Calculated properties

Calculations on the reaction Hf(NMe2)4 → HfC8H24N4(H)* (in which the surface's O-H bond parts, with what it took from the surface in brackets; Hf(NMe2)4 = tetrakis(dimethylamido)hafnium) on amorphous Si₂N₂O surface terminated with 1.7 NH₂, 3.4 OH and 3.4 NH groups per nm² (1.18 nm² periodic slab, gas held at 10 Pa) with transition-state theory on r2SCAN+rVV10 (remark: this method missed its lab check on sticking probabilities; crowded by its periodic images; from a constrained structure, not a true saddle; its edge-sharing tetrahedra may be unusually reactive; one patch of a glass that a learned potential made; the adsorbed molecule has a nearly broken bond; the slab has a lower form; with estimated vibrations) yield a log10 of the attempt frequency for reaction from the adsorbed state in s⁻¹ at 250 °C of 11.3 and a log10 k_fwd (k_fwd in s⁻¹, adsorbed reactant) at 250 °C of 11.0. Calculations on the reaction O-H* + Ru(PhEt)(Et-chd) → O-Ru(Et-chd)(PhEt·H)* (Ru(PhEt)(Et-chd) = (1-ethyl-1,4-cyclohexadiene)(ethylbenzene)ruthenium) on amorphous Ta₂O₅ film surface with an areal OH density of 4.7/nm² (1.27 nm² periodic slab, gas held at 10 Pa) with transition-state theory on r2SCAN+rVV10 (remark: this method missed its lab check on sticking probabilities; a lower path may exist; one patch of a glass that a learned potential made; the slab has a lower form; with estimated vibrations) yield a log10 of the attempt frequency for reaction from the adsorbed state in s⁻¹ at 250 °C of 12.3 and a log10 k_fwd (k_fwd in s⁻¹, adsorbed reactant) at 250 °C of 1.9. Calculations on the reaction Si-H* + Ge2H6 → Si-GeH2(GeH3)* + H2 on Si0.5Ge0.5(100)-(2×1), with one H on each dimer atom (1.22 nm² cell, gas at 10 Pa) with transition-state theory on r2SCAN+rVV10 (remark: this method missed its lab check on sticking probabilities; one random arrangement of the alloy; with estimated vibrations) yield a log10 of the attempt frequency for reaction from the adsorbed state in s⁻¹ at 250 °C of 12.6 and a log10 k_fwd (k_fwd in s⁻¹, adsorbed reactant) at 250 °C of -8.3. With transition-state theory on r2SCAN+rVV10, we obtain for the reaction [C2H3O2]* + Mo(NtBu)2(NMe2)2 → NMe2* + [C2H3O2]Mo(NtBu)2(NMe2) (Mo(NtBu)2(NMe2)2 = bis(tert-butylimido)bis(dimethylamido)molybdenum) at a full inhibitor layer of acetic acid (bound by AcOH + OH* → C2H3O2* + H2O; 3.4 per nm²) on amorphous SiO₂ film surface with an areal OH density of 4.1/nm² (1.45 nm² periodic slab, gas held at 10 Pa) (remark: not checked against measurements; from a constrained structure, not a true saddle; one patch of a glass that a learned potential made; the slab has a lower form; with estimated vibrations) a log10 of the attempt frequency for reaction from the adsorbed state in s⁻¹ at 250 °C of 11.4 and a log10 k_fwd (k_fwd in s⁻¹, adsorbed reactant) at 250 °C of -0.5. Calculations on the reaction Ru(C6H6)(chd) → Ru(chd)* + C6H6* (Ru(C6H6)(chd) = (benzene)(1,3-cyclohexadiene)ruthenium) at a full inhibitor layer of butanethiol (bound by BuSH → C4H9S* + ½ H2; 5.6 per nm²) on bare TiN(100) (1.78 nm² cell, gas at 10 Pa) with transition-state theory on r2SCAN+rVV10 (remark: not checked against measurements; from a constrained structure, not a true saddle; its electronic state is in doubt; the inhibitors move aside, over an unknown barrier; the reference layer relaxed to a lower form; with estimated vibrations) yield a log10 of the attempt frequency for reaction from the adsorbed state in s⁻¹ at 250 °C of 13.0 and a log10 k_fwd (k_fwd in s⁻¹, adsorbed reactant) at 250 °C of -49.0. Calculations on the reaction EtI → C2H4I* + H* (by C-H scission; EtI = iodoethane) on bare Cu(111) surface (0.88 nm² periodic slab, gas held at 10 Pa) with transition-state theory on r2SCAN+rVV10 (remark: this method missed its lab check on sticking probabilities; a lower path may exist; with estimated vibrations) yield a log10 of the attempt frequency for reaction from the adsorbed state in s⁻¹ at 250 °C of 13.7 and a log10 k_fwd (k_fwd in s⁻¹, adsorbed reactant) at 250 °C of 0.1. With transition-state theory on r2SCAN+rVV10, we obtain for the reaction [CHO2]* + HfCl4 → Cl* + [CHO2]HfCl3* at a full inhibitor layer of HCOOH (bound by HCOOH → CHO2* + ½ H2; 7.4 per nm²) on bare W(110) surface (1.48 nm² periodic slab, gas held at 10 Pa) (remark: not checked against measurements; from a constrained structure, not a true saddle; with estimated vibrations) a log10 of the attempt frequency for reaction from the adsorbed state in s⁻¹ at 250 °C of 13.1 and a log10 k_fwd (k_fwd in s⁻¹, adsorbed reactant) at 250 °C of -7.9. Calculations on the reaction O-[C5H13O2Si]* + Hf(NMe2)4 → O-Hf(NMe2)3* + [C5H13O2Si]NMe2* (Hf(NMe2)4 = tetrakis(dimethylamido)hafnium) at a full inhibitor layer of trimethoxy(propyl)silane (bound by Si(nPr)(OMe)3 + H* → SiC5H13O2* + CH4O; 2.5 per nm²), less one molecule per cell, on amorphous HfO2 with 6.7 OH per nm² (1.19 nm² cell, gas at 10 Pa) with transition-state theory on r2SCAN+rVV10 (remark: not checked against measurements; from a constrained structure, not a true saddle; one patch of a glass that a learned potential made; the true top may be higher; with estimated vibrations) yield a log10 of the attempt frequency for reaction from the adsorbed state in s⁻¹ at 250 °C of 7.5 and a log10 k_fwd (k_fwd in s⁻¹, adsorbed reactant) at 250 °C of -7.4.